Calculated properties

Crystal; Case; Theory; Remark; ΔEB(Si 2p) relative to the same atom in the defect-free system [eV]; Si 2p initial-state shift referenced to the same atom without the defect [eV]; Screening part of the defect-induced Si 2p core-level shift (same atom, with vs. without the defect) [eV]
SiO2 on (110)-oriented Si; "Si atom (bonded to 3 Si at 2.35 to 2.42 Å; 2.1 Å from the defect's centre; 4.9 Å into the Si from the interface) at a Si vacancy (charge -2; 4.8 Å into the Si from the interface) in a stack"; PBEsol ΔSCF on HSE06 geometries; "atoms' shifts narrowly missed their lab check; one small model of the interface; the frozen core made Si's shifts 12% too large in test molecules"; -0.93; -0.75; -0.18